Computed values

La2YPt (Pnma) | DFT-r2SCAN | resistivity times mean free path along worst axis: 32.1 ×10⁻¹⁶ Ω m² | spin polarisation of current: -6 %
Hf₉In₂Ti (No. 123) | DFT-r2SCAN | resistivity times mean free path along worst axis: 29.4 ×10⁻¹⁶ Ω m²